DFT results

crystal  symmetry  system  method  remark  calculated E$_{gap}$ [eV]  observed
triclinic C$_4$N$_5$S$_3$  P-1  +1% isotropic strain within the (100) plane  r2SCAN meta-GGA  -  0.0  -
Te2Se  R3m  +1.2% biaxial strain in the (0001) plane  M05-2X  -  2.4  -
PbTi2SnO6  Amm2  -1% uniaxial strain along [100]  MVS  -  1.5  -
zircon-type ZrSiO$_4$  -  -  DFT-LDA  -  4.6  band gap 6.5 eV (body-centred tetragonal, approximate)
orthorhombic Hf$_2$Zn$_3$Al$_3$  Pmmm  -  SCAN  -  0.0  -
C30H15IN9  P1  at 4 GPa  HSE06+D3(BJ)  doubtful: a missing or small moment may come from starting with too little spin, or none  0.0  -
orthorhombic ReFe  Pmma  in the unit cell of MnFe  mBEEF  -  0.0  -
rhombohedral ordered Al$_{0.5}$In$_{0.5}$S  R-3m  in the unit cell of ScInS$_2$  r2SCAN meta-GGA  doubtful: the gap is so narrow that the bands may be crossed or inverted  0.1  -
C4H8N2O2Te  P-1  -  HISS+SOC  -  3.2  -
orthorhombic MgNi$_2$Si$_2$  Cmcm  -  HSE06 hybrid DFT  -  0.0  -
trigonal BaSbAsO$_6$  P312  -  SCAN  -  3.8  -
tetragonal La$_2$PO$_2$  I4/mmm  -  DFT (PBEsol)  -  0.0  -